Simulation summary

Compound	Space group	System	Theory	Remark	Result
LaPt4Au8	I4/mmm	-	r2SCAN+SOC	-	DOS near EF (about ±0.4 eV) 0.414 states/eV per atom
B2 RuV	-	Ca substitutional on vanadium (Ca_V), 25% Ca	HSE06	-	DOS near EF (about ±0.4 eV) 0.660 states/eV per atom
Ga3CuIr4La2	P-4m2, No. 115	neutral vacant Ir site (Va_Ir) (site 2 of 3), 30-atom cell	N12	-	DOS near EF (about ±0.4 eV) 0.498 states/eV per atom
Ca2Pt3PdGe4	P-4m2	neutral Ca vacancy, 30-atom cell	AM05	-	DOS near EF (about ±0.4 eV) 0.492 states/eV per atom
Al4Cu3Ag2Ti	Cm, No. 8	neutral B in an interstitial position (B_i), 30-atom cell	WC	-	DOS near EF (about ±0.4 eV) 0.465 states/eV per atom
GaFeCr2N	P4/mmm, No. 123	neutral Ga antisite on the Cr site (Ga_Cr), 30-atom cell	r²SCAN	doubtful: the cell may not be fully relaxed	DOS near EF (about ±0.4 eV) 0.675 states/eV per atom; spin polarisation near the Fermi level -1.85 %
Hf2TiIr2PdZnIn2	Amm2	-	PBEsol	-	DOS near EF (about ±0.4 eV) 0.515 states/eV per atom; enthalpy of mixing ΔH_mix from the Amm2 end members Ti3Ir2PdZnIn2 and Hf3Ir2PdZnIn2 7.590 meV per atom
Sc5CCl8	C2/m	S substituting for Cl (site 2 of 4), 1 in 16	mBEEF	-	DOS near EF (about ±0.4 eV) 0.337 states/eV per atom